DFT results

r²SCAN with independent particles and HSE06's gap, at 589 nm gives HfTiSn2O6 (space group R3m) (gap: HSE06, wavelength: 589, thickness: 500) a refractive index at 589 nm (for photon energies below the direct gap) of 2.49 and a refractive-index anisotropy Δn at 589 nm (when below the direct energy gap) of 0.159.